Simulation summary

compound & symmetry & case & method & result \\
\hline
Ga$_{2}$AlP$_{3}$ & I$\bar{4}$m2 & biaxially strained by -0.8% in the (001) plane & r²SCAN & energy relative to the unstrained cell 1.286 meV/atom; mean in-plane stress, positive in tension -1.198 GPa \\
ordered Sn$_{0.2}$Si$_{0.3}$Ge$_{0.5}$ & C2 & -3% [100] uniaxial strain & PET-OMat-S (machine-learned potential) & energy relative to the unstrained cell 6.528 meV/atom; uniaxial stress, positive in tension -2.788 GPa \\